Pb6SnPTe6 in P1, no. 1, far pair by LDA (remark: doubtful: it includes the strain energy of another functional's geometry) => defect–defect interaction energy (negative if attractive) 0.183 eV